First-principles data

crystal	symmetry	case	functional	remark	result
Ga1 In1 P2	P3m1	-	PET-MAD-S 1.6 (machine-learned potential)	-	atomic volume 23.0 Å^3/atom
Pt1 Rh1(101) surface	P4/mmm	6.8 Å thick layer	PBE	-	theoretical band gap 0.00 eV
SnSi5	P31m	neutral Si-on-Sn antisite, 36-atom cell, Si-rich	LDA	doubtful: it includes the strain energy of another functional's geometry	formation energy 0.47 eV
NiAs-type RhBi(10-10) surface	-	14.5 Å thick layer	PBE	-	surface energy σ 0.75 J/m²
Nb1 S4 Ti1	Cmmm	N<sub>S</sub> (next to 2 Nb and 1 Ti), 1 in every 16 substituted	GFN1-xTB (tight binding)	doubtful: it relaxed to a cell whose proportions differ from the given one's by over 8%	electronic density of states near the Fermi level (within about 0.4 eV) 0.789 states/eV per atom
Nb1 O4 Ti1(100) surface	Cmmm	10.0 Å thick layer	PBE	-	vacuum work function 4.74 eV
Bi2 Pt2 Sc1 Y1	P-4m2	-	HSE06	doubtful: it includes the strain energy of another functional's geometry	ΔE<sub>mix</sub> vs. F-43m YPtBi and F-43m ScPtBi 8.552 meV/atom
Pd3Bi2Se2	C2/m	-	PW91	doubtful: it includes the strain energy of another functional's geometry	formation energy -0.36 eV per atom
S2 Zr1	-	neutral V<sub>S</sub> in a sheet, 36-atom simulation cell, biaxially strained in-plane by -0.75%	HSE06	-	electron affinity (EA) 4.97 eV
Mo2 Nb2 W1(0001) surface	R-3m	4.6 Å thick layer	r²SCAN	-	vacuum work function 3.51 eV
C2 Mo1 Si1(11-20) surface	P3m1	6.2 Å thick layer	vdW-DF	-	vacuum work function 4.58 eV
Cl5 I1 Mg3	P31m	sheet, 2-layer slab	HSE06@PBE	doubtful	ionisation energy 7.87 eV